Calculated properties

Within DFT-HSE06, Cu$_2$ZnI$_4$ [P-42m, #111] is found to have an effective mass of electrons of 0.25 m_e.
Within DFT-HSE06, Ba$_2$SrAs$_2$ [P-3m1, #164] is found to have an effective mass of electrons of 0.41 m_e.
Within PBEsol+D3(BJ), ordered Mg$_{0.25}$Hg$_{0.25}$Zn$_{0.5}$Te [P3m1, #156] is found to have an effective mass of electrons of 0.05 m_e.
Within DFT-HSE06, InGaMgO$_4$ [Imma, #74] is found to have an effective mass of electrons of 0.29 m_e.
Within DFT-r2SCAN, ordered GaP$_{0.8}$As$_{0.2}$ [I-4, #82] (remark: doubtful) is found to have an effective mass of electrons of 0.31 m_e.
Ba$_2$BO$_3$Br [P-3m1, #164] was studied in TM, where its effective mass of electrons equals 0.53 m_e.
Within BEEF-vdW, ZnAlPSe [R3m, #160] is found to have an effective mass of electrons of 0.15 m_e.
ScGa4AlSb6 [P3m1] was studied in r2SCAN+rVV10+SOC, where its effective mass of electrons equals 0.48 m_e.
CdAl$_2$Te$_2$Se$_2$ [C2, #5] was studied in DFT-r2SCAN, where its effective mass of electrons equals 0.22 m_e.
CsK$_2$Cu$_3$As$_2$ [R-3m, #166] was studied in DFT-PBEsol, where its effective mass of electrons equals 0.30 m_e.
Cs4STe [R-3m] was studied in DFT-r2SCAN, where its effective mass of electrons equals 0.34 m_e.
Within DFT-r2SCAN, ZnPb$_3$S$_4$ [C2/m, #12] (remark: doubtful: it relaxed to a cell whose proportions differ from the given one's by over 8%) is found to have an effective mass of electrons of 0.24 m_e.
Within DFT-HSE06, Na3NbSe4 [I-43m] is found to have an effective mass of electrons of 0.93 m_e.
Within DFT-r2SCAN, BaNbSbO$_6$ [Cm, #8] (remark: doubtful) is found to have an effective mass of electrons of 3.42 m_e.
Within DFT-r2SCAN, Ag$_2$MgGeSeTe$_3$ [Cm, #8] is found to have an effective mass of electrons of 0.09 m_e.
Within rVV10, ordered Ga$_2$Se$_{2.5}$S$_{0.5}$ [Cm, #8] (remark: doubtful: the gap is so narrow that the bands may be inverted) is found to have an effective mass of electrons of 0.06 m_e.
Li6AsSb [P-6m2] was studied in DFT (LDA), where its effective mass of electrons equals 0.29 m_e.
GaAl2N3 [I-4m2] (-3% biaxial strain in the (001) plane) was studied in MS2, where its effective mass of electrons equals 0.38 m_e.
BaPb$_2$F$_6$ [Immm, #71] was studied in N12, where its effective mass of electrons equals 0.85 m_e.
Pt$_2$Te$_2$Cl$_3$F [P1, #1] was studied in rVV10, where its effective mass of electrons equals 0.51 m_e.
Within DFT-r2SCAN, MgSnS2 [P3m1] (remark: doubtful) is found to have an effective mass of electrons of 0.57 m_e.
Within r2SCAN-L, GaAl$_3$As$_3$Bi [R3m, #160] is found to have an effective mass of electrons of 0.09 m_e.
Within DFT-PBEsol, LuScV2O8 [I-4] (remark: doubtful) is found to have an effective mass of electrons of 2.69 m_e.
Sr$_2$LuBiO$_6$ [Fm-3m, #225] was studied in DFT-r2SCAN, where its effective mass of electrons equals 0.32 m_e.